Simulation summary

[binary-encounter-Bethe (BEB) theory on Hartree-Fock orbitals with an ωB97M-V threshold] gaseous MnBr(CO)4, name: bromotetracarbonylmanganese (remark: not checked against measurements; its ionization threshold is unsure; Hartree-Fock's electronic state may differ from DFT's): total electron-impact ionization cross section at 10 eV = 0.185 Å², total electron-impact ionization cross section at 12 eV = 0.856 Å², total electron-impact ionization cross section at 15 eV = 2.21 Å², total electron-impact ionization cross section at 20 eV = 4.52 Å², total electron-impact ionization cross section at 30 eV = 9.49 Å², total electron-impact ionization cross section at 50 eV = 14.4 Å²
[r2SCAN on HSE06 geometries] wurtzite AlN in P63mc, C on Al's site, charge -2, spin 1/2, about Cs symmetry, nucleus: N with 4 Al at 1.80 to 2.16 Å, 2.78 Å from the atom with the most spin (remark: this charge is never the stable one; in a test radical the isotropic part was over 25% off the all-electron value): ¹⁴N Fermi contact hyperfine constant = 13.9 MHz, nitrogen-14 anisotropic hyperfine parameter (A∥ − a)/2 = 2.59 MHz
[PBEsol with a finer k-mesh on r2SCAN+rVV10 geometries] short-circuited W(110)/ZrO2(100)/W(110) capacitor with a tetragonal (P42/nmc) film, 8 cation planes thick, clamped to the polar phase's lattice, pseudocubic indices, fourfold axis in the plane along the polar phase's long axis, bcc W strained to fit the film, abrupt single-domain model (remark: not checked against measurements): total energy referenced to the corresponding polar-phase capacitor = 45 meV per formula unit
[HSE06+rVV10 on r2SCAN+rVV10 geometries] single Ru atom on freestanding InSe monolayer with one Se vacancy in the top Se layer, where it lands from above, in a periodic sheet of 63 atoms: top filled electronic level, measured from the vacuum level on the side where the atom sits = -6.11 eV, LUMO energy relative to the vacuum level on the atom's side = -4.02 eV
[ωB97M-V//ωB97X-D3(BJ)] gas-phase dissociative electron attachment e⁻ + SnMe2(NMe2) → SnMe(NMe2) + CH3⁻ (remark: not checked against measurements): thermochemical onset at 0 K = 1.18 eV
[(RPA+rSE)@PBEsol//r2SCAN+rVV10] initially bare α-MoO3(010), after adsorbing 0.8 HF per nm², reaction HF(g) → HF(surface, split or whole), 1.29 nm² cell (remark: not checked against measurements; rSE may overbind here; the slab may be too thin): average reaction energy from zero to this coverage = -0.29 eV
[r2SCAN+rVV10] pristine Rh(111), O atom (bonded to C, and to 2 Rh of the surface) of intact adsorbed acetone, coverage 1.01 per nm²: r(O-C) = 1.39 Å, interatomic distance of the O-Rh bond (adsorbate to substrate) = 2.14 Å, height along the surface normal, measured from the adsorbate-free slab's topmost heavy atom = 1.7 Å
[HSE06 on r2SCAN+rVV10 geometries] cell of 16 MgO formula units in the NaCl structure with 1 Be substituting for Mg, (111) film clamped to the lattice of NbN, space group Cm (remark: not checked against measurements): calculated band-gap energy = 5.34 eV
[B3LYP-D4/C-PCM] HCl attack on a Hf(OH)2F-OHf(OH)3 cluster representing HfO2 with Hf–O bond rupture in aqueous medium, 3 further explicit waters, etchant at 1 mol/L, its parts already together, a path on which the metal first binds the new group (remark: this method missed its lab check; the metal has fewer neighbors than in many solids, so may react far more easily than its film; the metal may hold too few waters; ωB97M-V's barriers on metals are below measured ones; forms with a further bridge, which can be much lower, were left out): G(top) − G(bottom) at 25 °C for the two points that set the ωB97M-V barrier = 47.4 kJ mol⁻¹
[r2SCAN-D4//ωB97X-D3(BJ)] dissociative electron attachment to gas-phase MgCl(SH) yielding Cl⁻ and Mg(SH) (remark: not checked against measurements): thermochemical onset at 0 K = 1.14 eV
[LAK on r2SCAN geometries] amorphous form of InGaZnO4, 24 Zn atoms, defect-free, quenched sample 8 (remark: such values missed their lab check; a learned potential made the glass): avg. ⁶⁷Zn QCC magnitude (C_Q, all sites) = 24.5 MHz, mean absolute ⁶⁷Zn C_Q of the 19 ZnO4 sites = 23.4 MHz, mean absolute ⁶⁷Zn C_Q of the 4 ZnO5 sites = 22.2 MHz
[PBE0-D3(BJ)] gas-phase reaction NH2CH2CH2NH2 → CH2CHNH2 + NH3 (remark: the same calculation in ωB97M-V missed its lab check on main-group barriers): activation enthalpy at 298 K (one step) = 287.9 kJ mol⁻¹, activation entropy ΔS‡ at 298 K, 1 bar, one step = 3 J/(mol K)